[r2SCAN+U] rhombohedral Tl4PaNp3O12 (space group R-3): cell volume per atom = 16.5 Å^3/atom
[hybrid DFT (HSE06)] monoclinic Cs2RbNbBr8 (space group P2/m): calculated minimum direct band gap = 1.16 eV, calculated fundamental gap including spin–orbit effects = 1.07 eV
[DFT (r2SCAN)] tetragonal Sc2Cu4As5 (space group I4/mmm): elastic stiffness C11 = 159 GPa, elastic stiffness C12 = 74.2 GPa, elastic stiffness C13 = 83.0 GPa, elastic stiffness C33 = 134 GPa, elastic stiffness C44 = 51.6 GPa, elastic stiffness C66 = 57.1 GPa
[DFT (r2SCAN)] BaCo2Ga9 (space group P6/mmm): barium 5p occupation number per atom = 5.9, occupied Ba 5p band center relative to the Fermi level = -14.06 eV, cobalt 3d occupation number per atom = 8.0, occupied Co 3d band center relative to the Fermi level = -2.04 eV, gallium 4s occupation number per atom = 1.1, occupied Ga 4s band center relative to the Fermi level = -6.39 eV
[DFT (r2SCAN)] orthorhombic Ba4Au3Al (space group Pmm2): elastic stiffness C11 = 40.4 GPa, elastic stiffness C12 = 24.8 GPa, elastic stiffness C13 = 22.6 GPa, elastic stiffness C22 = 54.1 GPa, elastic stiffness C23 = 18.1 GPa, elastic stiffness C33 = 33.0 GPa
[DFT (r2SCAN)] SrGeN2 (space group C2/c): shear modulus μ = 73.0 GPa, tensile modulus = 183 GPa, Poisson ratio (ν) = 0.25, density ρ = 5.53 g/cm^3, modulus of hydrostatic compression = 124 GPa, universal elastic anisotropy index = 0.48
[DFT (r2SCAN)] orthorhombic SrPdCuZn2 (space group Imm2): free-carrier plasma frequency = 5.56 eV, root-mean-square Fermi velocity = 7.26 ×10⁵ m/s, ρ0λ product = 12.4 ×10⁻¹⁶ Ω m², ħω_p,min = 4.47 eV, ωp,max = 6.07 eV, resistivity–mean free path product along the best axis = 10.3 ×10⁻¹⁶ Ω m²
[r2SCAN+rVV10] FeAt2 (space group Ibam): magnitude of the Fe spin magnetic moment with spin-orbit coupling = 3.36 μ_B